Computed values

Compound & Method & Remark & κ$_{AF}$ at 300 K [W/mK] & D$_{th}$ at 300 K [mm²/s] \\
\hline
a-Ta$_{0.57}$Al$_{0.43}$O$_{2.07}$ & r²SCAN+rVV10 & a learned potential made the glass; this method failed its lab check; its conductivities tend to be low & 0.749 & 0.331 \\
amorphous Si69Zr18Al13 oxynitride with 58% N & r²SCAN+rVV10 & a learned potential made the glass; this method failed its lab check; its conductivities tend to be low & 1.01 & 0.483 \\
a-Si$_{0.66}$Zn$_{0.18}$Al$_{0.16}$O$_{1.74}$ & r²SCAN+rVV10 & a learned potential made the glass; this method failed its lab check; its conductivities tend to be low & 0.871 & 0.454 \\
a-Zr$_{0.77}$Ti$_{0.23}$O$_2$ & r²SCAN+rVV10 & a learned potential made the glass; this method failed its lab check; its conductivities tend to be low & 1.10 & 0.421 \\
a-Si$_{0.56}$Ca$_{0.44}$O$_x$N$_y$ (N/(N+O) = 0.18) & r²SCAN+rVV10 & a learned potential made the glass; this method failed its lab check; its conductivities tend to be low & 0.866 & 0.420 \\
a-Ta$_{0.54}$Zr$_{0.46}$O$_{2.27}$ & r²SCAN+rVV10 & a learned potential made the glass; this method failed its lab check; its conductivities tend to be low & 0.860 & 0.357 \\
a-In$_{0.48}$Ga$_{0.28}$Zn$_{0.24}$O$_{1.38}$ & r²SCAN+rVV10 & a learned potential made the glass; this method failed its lab check; its conductivities tend to be low & 0.784 & 0.306 \\
a-Si$_{0.69}$Al$_{0.31}$O$_x$N$_y$ (N/(N+O) = 0.4) & r²SCAN+rVV10 & a learned potential made the glass; this method failed its lab check; its conductivities tend to be low & 1.22 & 0.583 \\